{"formula": "oxygen vacancy with adjacent nitrogen substitution (2 N for 2 O) close to the interface of amorphous SiO₂ on amorphous InGaZnO₄ (model 2)", "case": "1.3 Å from interface 2 on the amorphous InGaZnO₄ side", "xc": "HISS", "remark": "one site in one model; a lower structure may be missing; the defect moves or rebonds away from this site; includes a wider rearrangement of the stack; an unsure charge correction; not checked against measurements", "passivation reaction energy (negative if exothermic) exchanging atoms with N2 molecules and O2 molecules (Fermi level at mid-gap of amorphous InGaZnO4) [eV]": 6.39}
{"formula": "an O vacancy with 2 N in place of 2 O beside it near the interface of amorphous Al2O3 on amorphous SiO2", "case": "1.2 Å into the amorphous Al2O3 from interface 1", "xc": "HSE06", "remark": "one site in one model; a nearby site is lower; a lower state of another sort isn't counted; includes a wider rearrangement of the stack; a lower structure may be missing; not checked against measurements", "passivation reaction energy (negative if exothermic) exchanging atoms with N2 molecules and O2 molecules (Fermi level at mid-gap of amorphous Al2O3) [eV]": 6.47}